Calculated properties

Task: estimate the PET-OMat-S (machine-learned potential) result for Ru4LaCaP4 (Cmmm).
Answer: vt (polycrystal) 2.976 km s⁻¹ and θD^el 380.1 K

Task: estimate the DFT (LDA) result for Ga2MgGeN4 (Pmm2).
Answer: vt (polycrystal) 4.187 km s⁻¹ and θD^el 618.2 K

Q: What does SevenNet-0 (machine-learned potential) give for Na4H2O2BrCl (Pm)?
A: The vt (polycrystal) is 1.865 km s⁻¹ and the θD^el is 243.7 K.

Task: estimate the PET-MAD-S 1.6 (machine-learned potential) result for NbTaAs2P2 (P-1).
Answer: vt (polycrystal) 3.246 km s⁻¹ and θD^el 415.4 K